Calculated properties

monoclinic Ba2UTiS6 in C2/m, no. 12
functional: r²SCAN+rVV10
formation energy: -2.03 eV atom⁻¹

tetragonal Rb2TcCl5F in I4mm, no. 107
functional: r²SCAN+rVV10
formation energy: -1.92 eV atom⁻¹